Formula & Space group & Case & experiment & Theory & Remark & Result \\
\hline
aluminum (Al) & - & at 4 GPa & - & DFT (PBE) & - & density of states within about 0.2 eV of the Fermi level 0.373 states/eV per atom; mean Fermi velocity 14.73 10⁵ m/s \\
NbRe$_{3}$ & Cmmm & - & - & TPSS & - & density of states within about 0.2 eV of the Fermi level 0.942 states/eV per atom; mean Fermi velocity 5.382 10⁵ m/s \\
TaWS$_{4}$ & P2/m & - & - & PBE+D3(BJ) & - & density of states within about 0.2 eV of the Fermi level 0.494 states/eV per atom \\
LaZn$_{2}$ & Imma & at 6 GPa & - & DFT (PBE) & - & density of states within about 0.2 eV of the Fermi level 0.641 states/eV per atom \\
rock-salt NbC & Fm-3m & - & - & PW91+SOC & - & density of states within about 0.2 eV of the Fermi level 0.354 states/eV per atom; mean Fermi velocity 8.202 10⁵ m/s \\
Pt$_{6}$ZnAl & P4/mmm & - & - & WC & - & density of states within about 0.2 eV of the Fermi level 0.743 states/eV per atom \\
zinc silicon nitride (ZnSiN$_{2}$) & P$\bar{6}$m2 & at 1.5 GPa & - & rev-vdW-DF2 & - & density of states within about 0.2 eV of the Fermi level 0.416 states/eV per atom; mean Fermi velocity 3.470 10⁵ m/s \\
Ti$_{2}$PdZn & P4/mmm & -3% biaxial strain in the (001) plane & - & DFT (PBE) & - & density of states within about 0.2 eV of the Fermi level 1.087 states/eV per atom; mean Fermi velocity 2.378 10⁵ m/s \\
RuWCN & P6$_{3}$mc & - & - & DFT-LDA & - & density of states within about 0.2 eV of the Fermi level 0.653 states/eV per atom \\
indium monosulfide (InS) & P6$_{3}$mc & - & - & DFT (r2SCAN) & doubtful & density of states within about 0.2 eV of the Fermi level 0.493 states/eV per atom; mean Fermi velocity 5.359 10⁵ m/s \\
Ba2FeTaO6 & P4/mmm & - & - & SCAN & not the ground state & density of states within about 0.2 eV of the Fermi level 0.148 states/eV per atom; spin polarisation near the Fermi level -69.59 %; largest spin moment on one atom 3.955 μB \\
AlCu & P4/mmm & - & - & vdW-DF-cx & - & density of states within about 0.2 eV of the Fermi level 0.320 states/eV per atom; mean Fermi velocity 9.433 10⁵ m/s \\
La$_{2}$MnHfO$_{6}$ & P4/mmm & at 1.5 GPa & - & PBE+U & - & density of states within about 0.2 eV of the Fermi level 0.299 states/eV per atom; spin polarisation near the Fermi level 21.49 %; largest spin moment on one atom 4.251 μB \\
Zr$_{2}$VSe$_{6}$ & - & atomically thin sheet & - & BLYP & - & density of states within about 0.2 eV of the Fermi level 0.563 states/eV per atom; spin polarisation near the Fermi level 85.14 %; largest spin moment on one atom 1.203 μB \\
MoReS$_{4}$ & - & atomically thin sheet, +0.8% biaxial strain in its plane & - & DFT (PBE) & - & density of states within about 0.2 eV of the Fermi level 0.579 states/eV per atom; energy relative to the unstrained cell 1.306 meV/atom; mean in-plane stress, positive in tension 0.626 N/m \\
Fe$_{3}$Pt$_{2}$Ni$_{3}$ & P4mm & - & - & DFT (PBE) & - & density of states within about 0.2 eV of the Fermi level 0.849 states/eV per atom; spin polarisation near the Fermi level -53.32 %; largest spin moment on one atom 2.930 μB \\
manganese sulfide (MnS) & P6$_{3}$/mmc & - & - & DFT (PBE) & doubtful & density of states within about 0.2 eV of the Fermi level 0.301 states/eV per atom \\
manganese monosilicide (MnSi) & P6$_{3}$/mmc & started as wurtzite & MnSi (B20, P213): ordered moment = 0.4 μB (for Mn, approximate, helical ordered state) & DFT-LDA & - & density of states within about 0.2 eV of the Fermi level 1.030 states/eV per atom; mean Fermi velocity 2.361 10⁵ m/s; spin polarisation near the Fermi level -0.39 %; largest spin moment on one atom 1.600 μB \\
Al2NAs & Pmn21 & - & - & r2SCAN+D3(BJ) & - & density of states within about 0.2 eV of the Fermi level 0.068 states/eV per atom \\
MnFeBi & P-62m & - & - & DFT-LDA & - & density of states within about 0.2 eV of the Fermi level 0.991 states/eV per atom; spin polarisation near the Fermi level -38.37 %; largest spin moment on one atom 3.433 μB \\
MnCoP & P-62m & +2.4% biaxial strain in the (0001) plane & - & WC & - & density of states within about 0.2 eV of the Fermi level 0.543 states/eV per atom; spin polarisation near the Fermi level -52.48 %; largest spin moment on one atom 2.749 μB \\
KTiSe2 & R3m & -3% biaxial strain in the (0001) plane & - & AM05 & - & density of states within about 0.2 eV of the Fermi level 0.640 states/eV per atom; mean Fermi velocity 2.991 10⁵ m/s; largest spin moment on one atom 0.000 μB \\
Fe$_{3}$RhN & Pm$\bar{3}$m & +0.8% biaxial strain in the (111) plane & - & DFT (r2SCAN) & - & density of states within about 0.2 eV of the Fermi level 0.643 states/eV per atom; spin polarisation near the Fermi level -78.29 %; largest spin moment on one atom 2.923 μB \\
Zr$_{2}$Ti$_{2}$NbN$_{5}$ & C2/m & -2% biaxial strain in the (001) plane & - & DFT (PBEsol) & - & density of states within about 0.2 eV of the Fermi level 0.374 states/eV per atom; energy relative to the unstrained cell 15.40 meV/atom; mean in-plane stress, positive in tension -11.84 GPa \\